Task: estimate the r2SCAN result for ScSnTe in P4/nmm (at 1 GPa).
Answer: density of states N(E) averaged over approximately EF ± 0.2 eV 0.451 states/eV per atom

Q: What does r²SCAN+D3(BJ) give for ordered ZrTe1.75Se0.25 in P3m1?
A: The cell volume per atom is 30.3 Å^3/atom.

Task: estimate the optB88-vdW result for InAgPtSc in F-43m.
Answer: cell volume per atom 18.7 Å^3/atom

Task: estimate the SCAN+rVV10 result for SiO2 in P6322 (+2.4% uniaxial strain along [0001]).
Answer: total energy per atom referenced to zero strain 6.770 meV/atom and uniaxial stress (+ tensile, − compressive) 5.046 GPa